First-principles data

We ran r²SCAN on H_i near HfO2/In-terminated InAs(001) (2.1 Å into the InAs from interface 1, the upper cation-terminated (001) face of InAs against HfO2, bonded to 1 As at charge +1, bonded to 1 In at charge -1) (remark: one site in one model; one charge is only metastable; the same calculation in HSE06 missed its lab check) and found that its transition level above valence band of InAs (+1/0) is 0.87 eV, its transition level above valence band of InAs (+1/-1) is 0.77 eV and its transition level above valence band of InAs (0/-1) is 0.66 eV. We ran r²SCAN on H_i near Al2O3/In-terminated InAs(001) (7.1 Å into the InAs from interface 1, the upper cation-terminated (001) face of InAs against Al2O3, bonded to 1 As at charge +1, bonded to 1 In at charge -1) (remark: one site in one model; one charge is only metastable; its depth differs with its charge; the same calculation in HSE06 missed its lab check) and found that its transition level above valence band of InAs (+1/-1) is 0.68 eV and its transition level above valence band of InAs (0/-1) is 0.27 eV.